Computed values

DFT (PBEsol) predicts that a nanosheet of ScBCO (remark: doubtful) has an ionization potential (IP) of 4.64 eV.